1. RuMgSi (P4/nmm, No. 129): DFT (r2SCAN) formation energy -0.51 eV per atom
2. Bi2ThO3Se2 (P4/nmm): DFT (r2SCAN) formation energy -2.00 eV per atom
3. AuLi₃S₂ (Ibam, No. 72): hybrid DFT (HSE06) calculated band gap 2.74 eV
4. MgMnF4 (P21/c): r2SCAN+U magnetic moment 0.00 μB per atom